crystal  space group  functional  remark  total energy with respect to the P-31m-ordered phase [meV/atom]
trigonal CsMnFeO6  P-31c, trigonal  MS0  not the ground state; doubtful: it includes the strain energy of another functional's geometry  6.000